First-principles data

At the r2SCAN meta-GGA level, CdHg2Zn2Se5 (R3m) (R3m order with 25% unlike pairs) shows an energy relative to the R3m order with 0% unlike pairs of -1.113 meV/atom. According to DFT (PBEsol), HfPtCuIn (F$\bar{4}$3m) has an elastic constant C44 of 81.77 GPa and a Poisson's ratio (Hill average) of 0.388.